1. AgVP2O7 (space group P21/c): r²SCAN+U shear modulus 45 GPa, Young's modulus 117 GPa
2. Cu2AgIn3 (space group Pmma): r2SCAN density 8.09 g/cm³, energy above competing phases 39 meV/atom, cohesive energy 3.00 eV/atom, states at Fermi level 0.31 per eV per atom
3. CuAl2B2 (space group P4/mbm): PBEsol volume 10.2 Å³/atom
4. OsV2O6 (space group P-421m, no. 113): r2SCAN formation energy -2.11 eV/atom
5. Ti4VMoC3N3 (space group R3m, no. 160): the RPA on the bulk modulus (on r²SCAN's orbitals) bulk modulus by the RPA 294 GPa
6. Fe2Rh3Si (space group C2/m, no. 12): r2SCAN largest atomic moment 3.31 μB, magnetisation 0.00 T, size of the spin polarisation at Fermi level 0.00 %, lead of parallel spins over the best other order -36 meV per magnetic atom
7. RbTlS3 (space group P21, no. 4): G0W0 with spin-orbit coupling theoretical band gap 2.16 eV
8. LaSc2NbS6 (space group P-1): r²SCAN+rVV10 formation energy -2.04 eV/atom